Simulation summary

| crystal | symmetry | system | functional | remark | result |
|---|---|---|---|---|---|
| tetragonal LaZn3Si (lanthanum zinc silicide) | #107 | (103) surface | r²SCAN | - | surface energy 1.18 J/m² |
| monoclinic YSc5N6 (yttrium scandium nitride) | #12 | - | r²SCAN | - | magnetic moment 0.00 μB per atom |
| monoclinic Bi2MgTiO6 (bismuth magnesium titanium oxide) | #14 | - | r²SCAN+rVV10 | - | bulk modulus 165 GPa |
| rhombohedral NiS2O6F2 | #148 | - | r²SCAN+U+rVV10 | - | density 3.03 g/cm³; energy above competing phases -44 meV/atom |
| YThIr2 | Amm2 | - | r²SCAN | - | shear modulus 37 GPa; Young's modulus 102 GPa |
| monoclinic Co15GaB16 (cobalt gallium boride) | #8 | - | r²SCAN | - | volume 7.7 Å³ per atom |
| orthorhombic SrNdCuS3 (strontium neodymium copper sulfide) | #62 | (001) surface | r²SCAN | - | surface energy 0.71 J/m² |
| orthorhombic Zr3GaN (zirconium gallium nitride) | #63 | - | r²SCAN | - | density 6.92 g/cm³; energy above competing phases -61 meV/atom; cohesive energy 6.13 eV/atom; states at Fermi level 0.52 per eV per atom |
| orthorhombic Zn2TaN3 (zinc tantalum nitride) | #36 | - | HSE06+D3 | - | magnetic moment 0.00 μB per atom |
| orthorhombic Mg3CdSe4 (magnesium cadmium selenide) | #31 | - | r²SCAN+rVV10 | - | density 3.91 g/cm³; energy above competing phases 15 meV/atom; cohesive energy 3.47 eV/atom |
| monoclinic DyHf4N6 (dysprosium hafnium nitride) | #12 | (10-1) surface | r²SCAN | - | work function 2.25 eV |
| trigonal YAlTeO6 | #149 | (20-21) surface | r²SCAN | may be polar | surface energy 1.61 J/m² |
| tetragonal intermetallic FeNi9Ga2 | #123 | (113) surface | r²SCAN | - | surface energy 2.00 J/m² |
| hexagonal Yb5Si3 (ytterbium silicide) | #193 | - | r²SCAN | the magnetic order is undecided | magnetic moment 0.17 μB per atom |
| LaMoO4 | C2/c | (021) surface | r²SCAN+U | - | surface energy 0.85 J/m² |
| AlTaO4 | Cmmm | - | r²SCAN | - | formation energy -3.15 eV per atom |
| tetragonal U2TcN2 (uranium technetium nitride) | #139 | - | r²SCAN | - | volume 14.8 Å³ per atom |
| LuGa(BO3)2 | R-3 | - | r²SCAN+rVV10 | - | formation energy -2.88 eV per atom |
| Ni5GeP | P4/mmm | (112) surface, no spin | r²SCAN | - | surface energy 1.64 J/m² |
| tetragonal W54C (tungsten carbide) | #123 | NSP calculation | r²SCAN | - | formation energy 0.04 eV per atom |
| monoclinic Mg2Te3O8 | #15 | - | r²SCAN | - | formation energy -1.77 eV per atom |
| Bi2MgO5 | Pbca | - | HSE06 | - | calculated band gap 1.80 eV |
| orthorhombic Cu8GeS6 | #31 | - | r²SCAN+rVV10 | - | magnetic moment 0.00 μB per atom |
| tetragonal Mg2CdZnS4 (magnesium cadmium zinc sulfide) | #121 | neutral Cd vacancy (VCd), cadmium chemical potential at its upper limit | r²SCAN+rVV10 | - | formation energy 4.78 eV |
| monoclinic SrCaZn2As3 (strontium calcium zinc arsenide) | #12 | N interstitial (N_i) | the study of a defect (r²SCAN, against HSE06's band edges) | - | defect's formation energy in mid-gap, under the growth that favours it 2.16 eV; interstitial's formation energy in mid-gap, from its element 1.13 eV |
| monoclinic SrSn(PO4)2 | #12 | (001) surface, alt. termination | r²SCAN+rVV10 | may be polar | surface energy 2.76 J/m² |
| trigonal HgBiSb (mercury bismuth antimonide) | #156 | (01-12) surface | r²SCAN | - | surface energy 0.28 J/m² |
| LuAM (Lu4Al2O9) | - | - | r²SCAN | - | bulk modulus 151 GPa |
| triclinic Co14Pd2Si16C | #1 | NSP calculation | r²SCAN | - | density 6.41 g/cm³; cohesive energy 5.08 eV/atom; states at Fermi level 0.179 per eV per atom |
| tetragonal AgHg2InTe4 (silver mercury indium telluride) | #121 | - | r²SCAN+rVV10 | - | surface energy of the lowest termination of (001) 0.231 J/m² |
| trigonal BaRu2O6 (barium ruthenium oxide) | #162 | - | HSE06 | - | calculated least direct gap 2.29 eV; density 5.42 g/cm³; energy above competing phases -47 meV/atom |
| HfTaGe | Pnma | - | r²SCAN+rVV10 | - | elongation of the equilibrium shape 1; flatness of the equilibrium shape 1.04; share of the equilibrium shape on its main form of face 30 %; mean surface energy of the equilibrium shape 2.56 J/m²; formation energy of a 5 nm particle -0.303 eV per atom; sphericity of the equilibrium shape 0.95 |